DFT (LDA) predicts that BaPdZn₂ (R3̄m) (at the lattice parameters of BaCuZn₂) has a D(E) averaged from about 0.2 eV below to about 0.2 eV above E_F of 0.615 states/eV per atom and a mean Fermi speed of 4.934 10⁵ m/s.
MACE-MPA-0 (machine-learned potential) gives PdNi₄Zn₅ (P4/mmm) (remark: doubtful: it relaxed to a cell whose proportions differ from the given one's by over 8%) an elastic stiffness constant C44 of 94.58 GPa and a Poisson's ratio (Voigt–Reuss–Hill average) of 0.369.
BEEF-vdW predicts that Sr₂CuSn₃ (Cm) has a formation energy from the elements of -0.4 eV per atom.
PET-MAD-S 1.6 (machine-learned potential) predicts that CsSrInI₆ (P312) has a Voigt–Reuss–Hill shear modulus of 2.43 GPa, a Young's modulus (Voigt–Reuss–Hill average) of 6.67 GPa, an elastic stiffness constant C11 of 15.40 GPa, an elastic stiffness constant C12 of 10.05 GPa, an elastic stiffness constant C13 of 7.12 GPa and an elastic stiffness constant C33 of 7.60 GPa.